DFT-r2SCAN gives SrCaFeO3Cl (space group P4/nmm) a density of 4.25 g/cm³ and a cohesive energy of 5.24 eV/atom.